HSE06-D3(BJ)//r2SCAN+rVV10 gives the ligand transfer F* + GeCl4 → Cl* + GeFCl3, which hands Cl to the added Al atom (originally bonded to 5 F) on (01-12) face of α-AlF$_{3}$ after addition of one AlF$_{3}$ formula unit (1.92 nm^2 surface supercell) (remark: r2SCAN+rVV10 missed its lab check on barriers; a higher saddle may lie on the way; a lower path may exist; the barrier may be largely the molecule's release from another site; the product has a lower form) an overall activation barrier including product desorption (maximum energy increase from any state to a subsequent one) of 1.40 eV. RPBE//rev-vdW-DF2 gives the reaction Hf(CH3)Cp2* → HfCp2* + CH3* on Si-terminated HfSi(210) (axes b < c < a) (remark: this method puts whole depositions too far uphill) a surface reaction energy ΔE, each adsorbate in its own cell of 0.67 eV. B3LYP-D4/C-PCM predicts that Ge–Ge bond oxidation in Ge(GeH$_{3}$)(OH)$_{2}$-GeH$_{3}$ (a germanium cluster model) by H$_{2}$SO$_{5}$ in aqueous solution (3 extra waters included explicitly, relative to the preassociated etchant at 1 M, multistep oxidation path) (remark: this method missed its lab check; ωB97M-V's barriers for Ge and SiGe are far above those from measured etch rates) has a Gibbs energy change at 25 °C on going from the structure at the foot of the ωB97M-V barrier to the one at its top of 85.8 kJ/mol. r2SCAN+rVV10//rev-vdW-DF2 gives AlH(CH$_{3}$)Cl(ads) → AlH(CH$_{3}$)(ads) + Cl(ads) on Al-terminated NiAl(100) (remark: this method puts whole depositions too far uphill) a surface reaction energy ΔE, each adsorbate in its own cell of -0.30 eV. RPBE//rev-vdW-DF2 gives the reaction Co(tmeda)Cl2* → CoCl2* + tmeda* on Si-terminated CoSi2(111) precovered with 5.4 CH3 per nm² (1.49 nm² cell, tmeda: tetramethylethylenediamine) (remark: the surface itself rearranges; DFT didn't follow the whole path) an E$_{a}$ from the adsorbed reactant of 1.14 eV and a change in apparent activation energy relative to the clean surface, both measured from the gas phase of 1.05 eV. r2SCAN meta-GGA predicts that a P–O defect pair (P$_{Ge}$–O$_{i}$) in zinc blende Si$_{0.5}$Ge$_{0.5}$ (space group F-43m) (an ordered alloy, charge +1, Cs symmetry, atom: the defect's O, with 1 Si and 1 Ge as neighbours) has a highest local vibrational mode (LVM) frequency with only this atom allowed to move of 916 1/cm, an Einstein wavenumber along the intermediate principal axis (all other atoms fixed) of 315 1/cm and a ν̃_E (softest axis, all other atoms fixed) of 145 1/cm. r2SCAN+rVV10 gives Hf$_{0.5}$Zr$_{0.5}$O$_{2}$ (Pbcn, SG 60) (film constrained in plane to the (101) net of the polar phase, biaxially strained by +2%, own lowest-energy orientation, alloy modeled by one Hf$_{16}$Zr$_{16}$O$_{64}$ SQS) (remark: not checked against measurements) an energy difference from the polar Pca2_1 film, E − E$_{film}$(Pca2_1) of 67.0 meV per formula unit. harmonic transition-state theory on r2SCAN+rVV10//rev-vdW-DF2 gives the reaction Ru(acac)2(CO)$_{2}$* → Ru(acac)(CO)$_{2}$* + acac* on Ru(0001) precovered with 5.0 H per nm² (1.59 nm² cell, acac: acetylacetonate) (remark: the same calculation in rev-vdW-DF2 missed its lab check on clean surfaces' barriers; the search may have missed a lower arrangement of the layer; DFT didn't follow the whole path; may be too fast, as any rise to the separated fragments isn't counted) a log10(k$_{f}$/s⁻¹) at 200 °C of 6.0, a log10(k$_{f}$/s⁻¹) at 300 °C of 7.3, a log10(k$_{f}$/s⁻¹) at 400 °C of 8.2 and a log10 of the unblocked reaction probability per gas-surface encounter at 300 °C (no blocking by the layer) of 0.0. r2SCAN meta-GGA gives V_As near the Al$_{2}$O$_{3}$/As-terminated GaAs(001) interface (6.5 Å into the GaAs from interface 1, the upper As-terminated (001) face of GaAs against Al2O3, at a site bonded to 4 Ga) (remark: one site in one model; a metastable level in HSE06; the same calculation in HSE06 missed its lab check) a thermodynamic charge-state transition energy (+1/0) from the valence band top of GaAs of 0.48 eV. HISS gives a V_O defect in the vicinity of the interface between a-Al$_{2}$O$_{3}$ and the (001) surface of SnO (2.7 Å into the amorphous Al2O3 from interface 1, total charge 0, reaction: the O vacancy + H2 → 2 H on its cations) (remark: one path at one site in one model; not checked against measurements) an energy change from the isolated neutral site and gaseous H$_{2}$ to the initial state of 0.03 eV and an E$_{TS}$ − E(site⁰) − E(H$_{2}$, gas) of 0.54 eV. ωB97M-V/SMD//B3LYP-D4 predicts that the intermediate in the aqueous cleavage of the Si-C bond of Si(OH)3-CH3 (a cluster model of a low-k organosilicate) by F⁻ (1 further explicit water, etchant at 1 mol/L, associative path; at this point: adduct) has a bond order (Wiberg) of the Si–C linkage to the departing fragment of 0.74, a central Si atomic charge (IAO) of 1.82 e, an IAO charge q(C) of the leaving atom of -0.93 e and a WBI(Si–F, new bond) of 0.42. DFT (PBEsol) predicts that the band of the Si-O stretch of OH bonded to Si (mixed with the bend of OH bonded to Si; the higher in wavenumber of 2 such; one mode per cell) at the reacting site before the step O-H* + O-Ru(C5H5)* → (O)2Ru* + CpH (earlier: RuCp2 binds at O-H and loses Cp as CpH) on a-SiO$_{2}$ terminated by OH at an areal density of 4.1 nm⁻² (supercell cross-section 1.5 nm²) (remark: not checked against measurements; one small patch, and a learned potential made the glass) has an IR band intensity per simulation cell (electric field along the surface normal) of 15 km/mol. TASK on r2SCAN geometries gives In-substituted ZnTe (F-43m, Zn-site dopant fraction 6.25%, dopant concentration 1.1×10²¹ cm⁻³) (periodic dopant array, charge state q = 0, cell fixed to the undoped r2SCAN+rVV10 lattice, no SOC) (remark: not checked against measurements) a host-core-aligned shift of the valence band maximum (VBM) with doping of 0.016 eV, an unfolded weight at the valence band edge E$_{v}$ of 98 %, a VBM weight on In of 0.7 % and a valence band edge spin splitting (minority minus majority) of 0.027 eV. HSE06 hybrid DFT gives a C–Cl defect pair (C$_{O}$–Cl$_{O}$) in α-alumina (space group R-3c) (energetically preferred configuration in each charge state) (remark: the supercell may bias an open shell's anisotropy; not checked against measurements) a lowest principal elastic dipole moment at charge 0 (positive sign: defect expands the lattice) of 20.2 eV, a middle principal value of the elastic dipole tensor P$_{ij}$ at q = 0 (positive = expands the crystal) of 28.8 eV and a P$_{1}$ in the 0 charge state (elastic dipole principal values ordered P$_{1}$ ≥ P$_{2}$ ≥ P$_{3}$, positive for dilatation of the crystal) of 35.4 eV. DD-PBE0 predicts that interstitial H in amorphous In-Sn oxide (In:Sn = 9:1) (153-atom sample no. 3) (remark: a learned potential made the glass; not checked against measurements) has a (+1/-1) transition level below the conduction band minimum (most stable site for each charge state, hydride only for charge -1) of -1.09 eV and a +1/-1 transition level depth below the conduction band edge, from the global-minimum site of each charge state of -0.84 eV. PBEsol on rescaled r2SCAN geometries gives a self-supporting film (orientation (110), thickness 0.83 nm) of cubic osmium monosilicide (space group Pm-3m) (4-layer slab at 300 K, current in the [1-10] direction) (remark: not checked against measurements) a width-normalized ballistic conductance of 6.79 G₀/nm, a ballistic Landauer conductance per cross-sectional area G/A of 0.633 ×10¹⁵ S/m², a ballistic conductance per unit area relative to bulk of 1.35 and an electrical conductivity normalized to the bulk value for the same constant relaxation time of 0.761. r2SCAN meta-GGA gives an In atom (bonded to 6 O; 2.17 Å from the defect) at an O vacancy (charge +2; the missing O was bonded to 2 In and 2 Ga; nearest metals In at 1.8 Å, Ga at 2.1 Å, In at 2.2 Å, Ga at 2.6 Å and Ga at 3.4 Å) in non-crystalline In-Ga oxide of metal composition In:Ga = 2:1 (remark: such values missed their lab check, which had only other elements; a learned potential made the glass; includes a lasting rearrangement of the glass) a C_Q(¹¹⁵In) of 282 MHz and a quadrupole asymmetry parameter η of 0.13. r2SCAN meta-GGA gives an In atom (bonded to 5 O at 2.07 to 2.34 Å) in non-crystalline In–Ga–Zn oxide with [In]:[Ga]:[Zn] = 1:3:6 (quenched structure 7, no defects) (remark: such values missed their lab check, which had only other elements; a learned potential made the glass) a C_Q(¹¹⁵In) of 219 MHz and a quadrupole asymmetry parameter η of 0.39. transition-state theory with Eckart tunneling on PBE0-D3(BJ)//ωB97X-D3(BJ) gives the gas-phase addition CrO2Cl2 + NH3 → Cr(NH2O)(OH)Cl2 (remark: not checked against measurements; spin-contaminated; part of the path wasn't followed, so the barrier may be higher; one step's saddle wasn't found in DFT; needs a change of spin, so may be far slower; may be far slower at low pressure) a log10 of the high-pressure-limit rate constant (cm³ molecule⁻¹ s⁻¹) for the singlet pathway at 100 °C of -23.4, a log10 of the high-pressure-limit rate constant (cm³ molecule⁻¹ s⁻¹) for the singlet pathway at 200 °C of -21.3, a log10 of the high-pressure-limit rate constant (cm³ molecule⁻¹ s⁻¹) for the singlet pathway at 300 °C of -19.8 and a log10 of the high-pressure-limit rate constant (cm³ molecule⁻¹ s⁻¹) for the singlet pathway at 400 °C of -18.7. r2SCAN ΔSCF on r2SCAN+rVV10 geometries predicts that an N atom (in C8H26N4Zr; bonded to 2 C and Zr; one of 2 alike) of reacted Zr(NMe2)4 (turned into C8H26N4Zr (with H2 from the slab, on O)) on hydroxylated m-HfO$_{2}$(-111) surface with terminal OH, bridging OH and H$_{2}$O coverages of 2.3, 2.3 and 2.3 nm⁻² (surface concentration Γ = 0.76 nm⁻²) (remark: not checked against measurements; other products may be lower) has a N 1s core-electron binding energy shift (ΔCEBE) from N attached to 2 C and one Zr in gaseous Zr(N(CH3)2)4 of 0.63 eV, an initial-state component of the N 1s chemical shift with respect to nitrogen bonded to 2 C and one Zr in gaseous tetrakis(dimethylamino)zirconium of 1.47 eV and a ΔE$_{FS}$(N 1s) relative to N bonded to 2 C and Zr in gaseous Zr(NMe2)4 of -0.84 eV. r2SCAN meta-GGA gives C on As's site next to Se on As's site in zinc-blende GaAs (space group F-43m) (charge 0, Cs symmetry, local vibrational mode: the highest of 3, mainly a stretch of Ga-C) a wave number within the harmonic approximation of 585 1/cm, a harmonic wavenumber for a supercell of 64 lattice sites with single-k-point sampling of 575 1/cm and a harmonic vibrational wavenumber after ¹²C → ¹³C isotopic substitution of the defect's C of 563 1/cm. r2SCAN+rVV10 gives the reaction Si-N + H2S → Si-SH + H-N of one molecule with one Si-N bond in amorphous Si2N2O (at one 1.73 Å bond picked as typical, with the attacked Si bonded to 1 O and 3 N, and the leaving N to 3 Si at angles of 108° and 111° to the bond, with the molecule beside it, before it reacts) (remark: a learned potential made the glass) a Bader charge on Si at the site of attack of 3.15 e, a Bader charge of the leaving nitrogen of -2.32 e, a Bader charge on the S atom of the molecule of 0.00 e and a QTAIM charge of the transferred H atom of 0.02 e. PBEsol ΔSCF on r2SCAN+rVV10 geometries predicts that an O atom (bonded to C and Hf, and to Zr of the surface) of intact adsorbed Hf(MeCp)2Me(OMe) on hydroxylated monoclinic ZrO2(-111), with 4.5 bridging OH per nm² (coverage 0.75 per nm²) (remark: not checked against measurements) has a core-level O 1s binding-energy shift (relative to O bonded to C and Hf in gaseous Hf(MeCp)2Me(OMe)) of -0.71 eV. B2GP-PLYP-D3(BJ)//ωB97X-D3(BJ) gives the gas-phase dissociative electron attachment e⁻ + Fe(chd)(CO)3 → Fe(CO)3⁻ + chd (chd: 1,3-cyclohexadiene) (remark: not checked against measurements; the double hybrid and the other functionals disagree; a ground state's spin is unsure; spin-contaminated) a thermochemical reaction threshold ΔE(0 K) of 2.35 eV.